Simulation summary

Crystal  System  Theory  Remark  Result
HfO2(-111) (monoclinic, hydroxylated, 2.3 terminal OH nm⁻² + 2.3 bridging OH nm⁻²)  surface O atom (bonded to Hf, and to Ga of the adsorbate; accepting an H bond from O; level with the adsorbate-free surface's top heavy atom) beside the adsorbed product of the step O-H* + Ga(NMe2)3 → O-Ga(NMe2)2* + HNMe2, coverage 0.76 per nm²  r2SCAN+rVV10  the product may have lower forms  O-Hf bond distance 2.01 angstrom; O–Ga(ads) bond length 1.82 angstrom; acceptor···H separation in the H bond accepted from O–H 1.89 angstrom
A-type La2O3  Hf dopant on a La site complexed with a native O interstitial (Hf(La)–O(i)), charge -1, C3 but nearly C3v symmetry  r2SCAN  the structure may be metastable in r2SCAN  O–Hf bond length at the defect 1.938 angstrom; total spin magnetic moment 0 Bohr magnetons